Calculated properties

## Sr2ZnRuO5 (space group Cmc21)
r2SCAN meta-GGA results
maximum local spin magnetic moment μ<sub>spin</sub> within a sphere: 1.06 μB
energy difference E<sub>non</sub>-AM − E<sub>AM</sub> between the most stable non-altermagnetic and altermagnetic orders: -17 meV per magnetic atom